Task: estimate the r²SCAN+rVV10 result for paired Nb_W and O_Se substitutionals at adjacent sites in free-standing monolayer 2H-WSe₂ (remark: not checked against measurements).
Answer: binding energy E_b (> 0 is attractive) for neutral pair from neutral constituents 0.20 eV